DFT results

Si(100)-(2×1), with one H on each dimer atom, reaction MoCl5 → MoCl4* + Cl* (opening one of the surface's Si-Si bonds), 1.18 nm² cell by r2SCAN+rVV10 => Mo-Si distance of the bond formed in the reaction, in the product geometry 2.47 angstrom, Cl-Si distance of the bond formed in the reaction, in the product geometry 2.07 angstrom